Simulation summary

DD-PBE0 on HSE06 geometries gives B replacing Si (BSi) in beta-silicon nitride (P6₃/m) (charge 0, spin 1/2, about Cs symmetry, nucleus: B with 4 N at 1.57 to 1.74 Å, part of the defect, 1.74 Å from the atom with the most spin) an isotropic ¹¹B hyperfine coupling a of -13.3 MHz, an axial ¹¹B hyperfine coupling b (A∥ = a + 2b) of 1.64 MHz, a quadrupole coupling eQVzz/h of ¹¹B of 1.26 MHz and a net spin on the atom (in its Voronoi cell) of -0.011 electrons.
HSE06 hybrid DFT gives the H-vacancy pair (Hᵢ–V_N) in hexagonal boron nitride (at the measured lattice, charge +1, spin 1/2, about Cs symmetry, nucleus: B with 3 N at 1.43 to 1.47 Å, 2.43 Å from the atom with the most spin, mean of 2 alike) (remark: this charge is never the stable one; in a test radical the isotropic part was over 25% off the all-electron value) an isotropic ¹¹B hyperfine coupling a of 12.0 MHz and an axial ¹¹B hyperfine coupling b (A∥ = a + 2b) of 1.57 MHz.
HSE06 hybrid DFT gives B on Mg's site in MgO (Fm-3m) (charge 0, spin 1/2, about C3v symmetry, nucleus: B with 3 O at 1.53 Å and 3 Mg at 2.53 Å, part of the defect and with the most spin) (remark: in a test radical the isotropic part was over 25% off the all-electron value) an isotropic ¹¹B hyperfine coupling a of 671 MHz and an axial ¹¹B hyperfine coupling b (A∥ = a + 2b) of 38.1 MHz.
DD-PBE0 on HSE06 geometries gives the Fe-B pair (Feᵢ–B_Si) in silicon (charge +1, spin 2, about Cs symmetry, nucleus: B with 4 Si at 2.10 to 2.17 Å and 1 Fe at 2.17 Å, part of the defect, 2.17 Å from the atom with the most spin) an isotropic ¹¹B hyperfine coupling a of -4.13 MHz, an axial ¹¹B hyperfine coupling b (A∥ = a + 2b) of 0.49 MHz, a quadrupole coupling eQVzz/h of ¹¹B of -0.60 MHz and a net spin on the atom (in its Voronoi cell) of 0.080 electrons.
DD-PBE0 on HSE06 geometries predicts that B on Si's site next to B on Si's site in 4H-SiC (P63mc) (4H polytype, charge -1, spin 1/2, on the hexagonal site of Si and the hexagonal site of Si, about C1 symmetry, nucleus: B with 4 C at 1.67 to 1.79 Å, part of the defect, 1.67 Å from the atom with the most spin) has an isotropic ¹¹B hyperfine coupling a of -18.1 MHz, an axial ¹¹B hyperfine coupling b (A∥ = a + 2b) of 1.54 MHz, a quadrupole coupling eQVzz/h of ¹¹B of -0.56 MHz and a net spin on the atom (in its Voronoi cell) of -0.002 electrons.
HSE06 hybrid DFT gives B on Si's site next to P on Si's site in α-quartz SiO2 (P3221) (charge +1, spin 1/2, about C1 symmetry, nucleus: B with 4 O at 1.39 to 1.51 Å, part of the defect, 1.47 Å from the atom with the most spin) (remark: in a test radical the isotropic part was over 25% off the all-electron value) an isotropic ¹¹B hyperfine coupling a of -18.9 MHz and an axial ¹¹B hyperfine coupling b (A∥ = a + 2b) of -2.45 MHz.
r2SCAN on HSE06 geometries predicts that the vacancy-B pair (VAl–BAl) in aluminum nitride (charge -2, spin 1/2, about C1 symmetry, nucleus: B with 4 N at 1.59 to 1.68 Å, part of the defect, 1.59 Å from the atom with the most spin) (remark: in a test radical the isotropic part was over 25% off the all-electron value) has an isotropic ¹¹B hyperfine coupling a of -26.4 MHz and an axial ¹¹B hyperfine coupling b (A∥ = a + 2b) of 2.51 MHz.
PBEsol on HSE06 geometries predicts that B on Ga's site next to B on Ga's site in wurtzite GaN (P63mc) (charge +1, spin 1/2, about C1 symmetry, nucleus: B with 4 N at 1.60 to 1.66 Å, part of the defect, 1.6 Å from the atom with the most spin) has an isotropic ¹¹B hyperfine coupling a of -16.9 MHz, an axial ¹¹B hyperfine coupling b (A∥ = a + 2b) of 2.17 MHz, a quadrupole coupling eQVzz/h of ¹¹B of -0.28 MHz and a net spin on the atom (in its Voronoi cell) of -0.006 electrons.
PBEsol on HSE06 geometries gives the vacancy-B pair (VC–BC) in diamond (carbon) (charge -1, spin 1, about C3v symmetry, nucleus: B with 3 C at 1.57 Å, part of the defect, 2.58 Å from the atom with the most spin) an isotropic ¹¹B hyperfine coupling a of -6.43 MHz, an axial ¹¹B hyperfine coupling b (A∥ = a + 2b) of -0.81 MHz, a quadrupole coupling eQVzz/h of ¹¹B of 4.01 MHz and a net spin on the atom (in its Voronoi cell) of -0.027 electrons.